First-principles data

Formula, Symmetry, System, Method, Result
MgB2C2, Cmce, compare: elements, DFT (PBEsol), DFT energy gap at the PBEsol level 0.95 eV
monoclinic Ca₂RhNbO₆, P2₁/c, sodium-for-calcium substitution, "r²SCAN, against HSE06's band edges", "dopant acceptor ionization energy EA − EV 0.40 eV; trap depth of the deepest defect level, relative to the nearest band edge 0.40 eV"
tetragonal BaIrSn₂Ge, I4mm, "neutral barium vacancy, in the barium-rich limit", r2SCAN meta-GGA, formation energy E_f 4.0 eV
tetragonal Hf₃Os₂Bi₂, I4/mmm, -, r2SCAN meta-GGA, volume per atom 22 Å³/atom